Computed values

## Zn<sub>2</sub>ScGa<sub>3</sub>O<sub>8</sub> (space group #166)
MACE-MPA-0 (machine-learned potential) results
remark: without LO-TO splitting
highest Γ-point phonon frequency: 634 cm⁻¹

## Zr<sub>2</sub>Co<sub>2</sub>FeNi (space group #12), on the lattice of Zr2Co2NiPd
GGA-PBEsol results
remark: without LO-TO splitting
highest Γ-point phonon frequency: 294 cm⁻¹

## BaSrTe2 (space group R-3m)
r²SCAN results
remark: without LO-TO splitting
highest Γ-point phonon frequency: 133 cm⁻¹

## Al<sub>4</sub>BAs<sub>3</sub>Sb<sub>2</sub> (space group #160)
GGA-PBEsol results
remark: without LO-TO splitting
highest Γ-point phonon frequency: 596 cm⁻¹

## AlCoMoNi (space group #47)
SevenNet-0 (machine-learned potential) results
remark: without LO-TO splitting
highest Γ-point phonon frequency: 305 cm⁻¹

## AgGa3As2S2 (space group P-4m2)
PET-MAD-S 1.6 (machine-learned potential) results
remark: without LO-TO splitting
highest Γ-point phonon frequency: 331 cm⁻¹

## Mg5S4Te (space group R3m)
GGA-PBEsol results
remark: without LO-TO splitting
highest Γ-point phonon frequency: 394 cm⁻¹

## Mn<sub>3</sub>CdN (space group #221), on the lattice of Mn3ZnN
PET-OMat-S (machine-learned potential) results
remark: without LO-TO splitting
highest Γ-point phonon frequency: 606 cm⁻¹

## In<sub>4</sub>Al<sub>3</sub>As<sub>2</sub>Sb<sub>5</sub> (space group #160), +2% uniaxial strain along [0001]
r²SCAN results
remark: without LO-TO splitting
highest Γ-point phonon frequency: 341 cm⁻¹

## ZrVW2 (space group P4/mmm), on the lattice of NbVW2
HSE results
remark: without LO-TO splitting
highest Γ-point phonon frequency: 336 cm⁻¹

## Ni<sub>2</sub>Si<sub>3</sub> (space group #194)
HSE results
remark: without LO-TO splitting
highest Γ-point phonon frequency: 385 cm⁻¹

## D022 TaPd<sub>3</sub>, +2.4% uniaxial strain along [100]
GGA-PBEsol results
remark: without LO-TO splitting
highest Γ-point phonon frequency: 213 cm⁻¹

## La<sub>2</sub>Ru<sub>4</sub>ZnSn<sub>3</sub> (space group #115)
GGA-PBEsol results
remark: without LO-TO splitting
highest Γ-point phonon frequency: 243 cm⁻¹

## RbLi2VO4 (space group I-42m)
PET-MAD-S 1.6 (machine-learned potential) results
remark: without LO-TO splitting
highest Γ-point phonon frequency: 822 cm⁻¹

## B<sub>2</sub>PAs (space group #122), -4.5% uniaxial strain along [110]
r2SCAN+D3(BJ) results
remark: without LO-TO splitting
highest Γ-point phonon frequency: 838 cm⁻¹

## rock-salt lead selenide
N12 results
remark: without LO-TO splitting
highest Γ-point phonon frequency: 11 cm⁻¹
experiment: zone-centre TO phonon = 44 cm⁻¹ (NaCl type, 77 K)